First-principles data

LDA gives As replacing Se (site 2 of 3) in NiV2Se6 (C2/m) (on 1 of 18 sublattice sites) (remark: doubtful: it includes the strain energy of another functional's geometry) a substitutional energy of 0.99 eV.
r2SCAN+SOC predicts that Ba replacing K in RbK2I3 (Immm) (on 1 of 10 sublattice sites) (remark: doubtful: it includes the strain energy of another functional's geometry) has a substitutional energy of 0.98 eV.
r²SCAN gives Ge replacing Si (site 7 of 10) in Sn2Si5 (P1) (on 1 of 20 sublattice sites) a substitutional energy of -0.03 eV.
LDA predicts that Ge replacing Al (8-fold site) in HfNi4Al3 (R-3m) (on 1 of 12 sublattice sites) (remark: doubtful: it includes the strain energy of another functional's geometry) has a substitutional energy of 1.17 eV.
BEEF-vdW gives In replacing Mg in MgGa2Se2Te2 (C2) (on 1 of 5 sublattice sites) (remark: doubtful: it includes the strain energy of another functional's geometry) a substitutional energy of 1.85 eV.
revTPSS gives Mn replacing Si in Ru2Si (Pnma) (on 1 of 8 sublattice sites) (remark: doubtful: it includes the strain energy of another functional's geometry) a substitutional energy of 1.48 eV.
LDA gives In replacing Al in YPt4Ga2Al (R-3m) (on 1 of 4 sublattice sites) (remark: doubtful: it includes the strain energy of another functional's geometry) a substitutional energy of 2.13 eV.
r2SCAN+D3(BJ) gives Cs replacing Rb in RbKAuSb (P21/m) (on 1 of 8 sublattice sites) a substitutional energy of -0.03 eV.
PET-OMat-S (machine-learned potential) predicts that Ir replacing Si in Mn5Si3-type Y5Si3 (on 1 of 12 sublattice sites) has a substitutional energy of 0.26 eV.
HSE gives Ni replacing Ru in YRuP (P-62m) (on 1 of 9 sublattice sites) a substitutional energy of 0.60 eV.
PET-OMAD-S (machine-learned potential) gives Zn replacing Cd in Sr2CdO3 (Imm2) (on 1 of 5 sublattice sites) a substitutional energy of -0.32 eV.
r2SCAN+rVV10 predicts that Al replacing Ge (site 1 of 5) in Sn2Ge6Se7Te (Cm) (on 1 of 12 sublattice sites) has a substitutional energy of -0.34 eV.
GGA-PBEsol gives As replacing Te (next to 3 Cd and 1 Mg) in MgCd3S3Te (Cm) (on 1 of 4 sublattice sites) a substitutional energy of 1.27 eV.
r2SCAN+SOC gives Cd replacing Ag (next to 9 Ag and 5 Sc) in Sc2Ag3 (I4/mmm) (on 1 of 15 sublattice sites) (remark: doubtful: it includes the strain energy of another functional's geometry) a substitutional energy of 0.08 eV.
LDA gives Li replacing Cd in chalcopyrite cadmium tin arsenide (on 1 of 8 sublattice sites) (remark: doubtful: it includes the strain energy of another functional's geometry) a substitutional energy of -0.21 eV.
OFR2 predicts that Zn replacing Cu (site 1 of 3) in Cu5In (Cmmm) (on 1 of 30 sublattice sites) (remark: doubtful: it includes the strain energy of another functional's geometry) has a substitutional energy of 0.00 eV.
r²SCAN predicts that Mg substituting for Tl (site 1 of 2) in RbScTl2I6 (R3) (1 in 6) has a substitutional energy of 0.22 eV.
r²SCAN predicts that In replacing Ge in kesterite-type Cu2ZnGeTe4 (on 1 of 5 sublattice sites) (remark: doubtful) has a substitutional energy of -0.99 eV.
r2SCAN+rVV10 gives Mo replacing Sn in stannite-type Cu2HgSnTe4 (on 1 of 4 sublattice sites) (remark: doubtful) a substitutional energy of 1.63 eV.
r2SCAN+rVV10 predicts that Cl replacing Se (site 2 of 3) in Sn2GeS3Se3 (P3m1) (on 1 of 12 sublattice sites) (remark: doubtful: it includes the strain energy of another functional's geometry) has a substitutional energy of -1.14 eV.
optB86b-vdW predicts that I substituting for Cl (site 1 of 2) in Cs4AuHCl2 (P2/m) (1 in 8) (remark: doubtful: it includes the strain energy of another functional's geometry) has a substitutional energy of 0.63 eV.
r2SCAN+D3(BJ) predicts that Al replacing Ga (site 2 of 3) in In3Ga3SeTe5 (Cm) (on 1 of 9 sublattice sites) has a substitutional energy of -0.20 eV.
r2SCAN+D4 predicts that As replacing S (site 2 of 3) in Cd2STe (P3m1) (on 1 of 9 sublattice sites) (remark: doubtful: it includes the strain energy of another functional's geometry) has a substitutional energy of 2.00 eV.
HSE predicts that Fe substituting for Si in Sc5Si3 (P63/mcm) (1 in 12) (remark: doubtful: it includes the strain energy of another functional's geometry) has a substitutional energy of 3.99 eV.